DFT results

- tetragonal CuGa2PS2 (No. 119), uniaxially strained by +1.5% along [001]: r²SCAN cell volume per atom 19.3 Å^3/atom
- Ge: GFN1-xTB (tight binding) compression modulus 69 GPa; vs expt.: bulk modulus = 77.2 GPa
- trigonal VSn3Se8 (No. 164): r²SCAN+D3(BJ) density of states within about 0.4 eV of the Fermi energy 0.529 states/eV per atom, spin polarization near EF 39.76 %, maximum local spin moment 1.531 Bohr magnetons
- monoclinic TiVCr2N4 (No. 10): HSE06 (remark: doubtful) calculated energy band gap 0.00 eV
- orthorhombic Sn2ZnSSe2 (No. 36): PET-MAD-S 1.6 (machine-learned potential) cell volume per atom 28.3 Å^3/atom
- orthorhombic Fe5CoGa2 (No. 55), uniaxially strained by -0.5% along [100]: PBEsol longest center-to-vertex distance in the Fe coordination polyhedron 2.577 Å, average transverse strain 0.184 %
- orthorhombic MnGeO2 (No. 36), (010)-plane biaxial strain: +2%: r²SCAN+rVV10 maximum local spin moment 4.390 Bohr magnetons, ΔE vs. the undeformed cell 4.220 meV atom⁻¹, average in-plane normal stress (+ tensile, − compressive) 2.663 GPa
- trigonal Pt3Ir2Co5 (No. 156), (0001)-plane biaxial strain: +2.25%: r²SCAN (remark: doubtful) ΔE vs. the undeformed cell 17.30 meV atom⁻¹